DFT results

low-density amorphous InGaZnO4 (4.75 g/cm³), O atom (bonded to 1 In and 3 Zn; 3.35 Å from the defect) at interstitial H (charge +1; as a hydroxyl; nearest metals Zn at 2.5 Å, In at 2.6 Å, Zn at 2.6 Å, In at 2.8 Å and In at 3.0 Å) | r2SCAN (remark: not checked against measurements; a learned potential made the glass; without the cell's charged background, about 0.2 eV higher per unit of positive charge; with the core hole its sign may differ) | O 1s binding energy shift without final-state effects, relative to the O average in the defect-free film: 0.95 eV | initial-state O 1s core-level shift (CLS) from the same atom's binding energy in the pristine structure: 0.19 eV
a-InGaZnO (In:Ga:Zn = 2:1:1), O atom (bonded to 2 In and 1 Ga; 1.77 Å from the defect) at interstitial H (charge -1; as a hydroxyl; nearest metals In at 2.5 Å, Zn at 2.5 Å, In at 2.6 Å, In at 2.6 Å and Zn at 2.7 Å) | r2SCAN (remark: not checked against measurements; a learned potential made the glass; metals trap two of the electrons, and in HSE06 such forms are almost never as stable as charge +1; without the cell's charged background, about 0.2 eV higher per unit of positive charge; with the core hole its sign may differ) | O 1s binding energy shift without final-state effects, relative to the O average in the defect-free film: 0.31 eV | initial-state O 1s core-level shift (CLS) from the same atom's binding energy in the pristine structure: 0.21 eV
amorphous In-Ga-Zn oxide (In:Ga:Zn = 3:1:2), O atom (neighbours In at 2.10 Å (which has 5 O), In at 2.19 Å (5 O), In at 2.20 Å (6 O), In at 2.22 Å (6 O)), defect-free, quenched sample 1 | r2SCAN (remark: not checked against measurements; a learned potential made the glass) | O 1s binding energy shift without final-state effects, relative to the O average in the defect-free film: 0.29 eV
a-InGaZnO (In:Ga:Zn = 4:1:1), O atom (bonded to 3 In; 3.03 Å from the defect) at an O vacancy holding two H (charge +2; as one H on metal and a hydroxyl; the missing O was bonded to 4 In; nearest metals In at 2.1 Å, In at 2.2 Å, In at 2.3 Å, In at 2.7 Å and In at 3.6 Å) | r2SCAN (remark: not checked against measurements; a learned potential made the glass; includes a lasting rearrangement of the glass; without the cell's charged background, about 0.2 eV higher per unit of positive charge; with the core hole its sign may differ) | O 1s binding energy shift without final-state effects, relative to the O average in the defect-free film: 0.03 eV | initial-state O 1s core-level shift (CLS) from the same atom's binding energy in the pristine structure: -0.04 eV
a-InGaZnO (In:Ga:Zn = 4:2:3), O atom (bonded to 1 In and 3 Zn; 2.68 Å from the defect) at an O vacancy (charge 0; the missing O was bonded to 3 In; nearest metals In at 1.5 Å, In at 2.1 Å, In at 2.5 Å, Zn at 2.8 Å and Zn at 3.3 Å) | r2SCAN (remark: not checked against measurements; a learned potential made the glass; with the core hole its sign may differ) | O 1s binding energy shift without final-state effects, relative to the O average in the defect-free film: 0.45 eV | initial-state O 1s core-level shift (CLS) from the same atom's binding energy in the pristine structure: -0.07 eV
a-InGaZnO (In:Ga:Zn = 1:1:4), O atom (bonded to 1 In and 3 Zn; 3.18 Å from the defect) at an O vacancy (charge +2; the missing O was bonded to 1 In, 1 Ga and 1 Zn; nearest metals Ga at 1.9 Å, In at 2.1 Å, Zn at 2.3 Å, Zn at 3.2 Å and Zn at 3.3 Å) | r2SCAN (remark: not checked against measurements; a learned potential made the glass; includes a lasting rearrangement of the glass; without the cell's charged background, about 0.2 eV higher per unit of positive charge; with the core hole its sign may differ) | O 1s binding energy shift without final-state effects, relative to the O average in the defect-free film: 0.36 eV | initial-state O 1s core-level shift (CLS) from the same atom's binding energy in the pristine structure: 0.18 eV
amorphous ternary oxide containing indium and zinc in a mole ratio of 1 to 2, O atom (bonded to 3 In and 1 Zn; 3.20 Å from the defect) at an O vacancy holding one H (charge +1; as H on metal; the missing O was bonded to 3 In and 1 Zn; nearest metals Zn at 2.1 Å, In at 2.1 Å, In at 2.6 Å, In at 3.1 Å and In at 3.2 Å) | r2SCAN (remark: not checked against measurements; a learned potential made the glass; without the cell's charged background, about 0.2 eV higher per unit of positive charge; with the core hole its sign may differ) | O 1s binding energy shift without final-state effects, relative to the O average in the defect-free film: 0.47 eV | initial-state O 1s core-level shift (CLS) from the same atom's binding energy in the pristine structure: 0.18 eV
amorphous In-Ga-Zn oxide (In:Ga:Zn = 1:3:6), O atom (bonded to 1 In and 3 Zn; to 1 In and 2 Zn without the defect; 2.84 Å from the defect) at interstitial H (charge -1; as a hydroxyl; nearest metals Zn at 2.5 Å, Zn at 2.6 Å, In at 2.7 Å, Ga at 3.0 Å and Zn at 3.0 Å) | r2SCAN (remark: not checked against measurements; a learned potential made the glass; it may ionize in a larger cell; metals trap two of the electrons, and in HSE06 such forms are almost never as stable as charge +1; includes a lasting rearrangement of the glass; without the cell's charged background, about 0.2 eV higher per unit of positive charge; with the core hole its sign may differ) | O 1s binding energy shift without final-state effects, relative to the O average in the defect-free film: -0.68 eV | initial-state O 1s core-level shift (CLS) from the same atom's binding energy in the pristine structure: -0.24 eV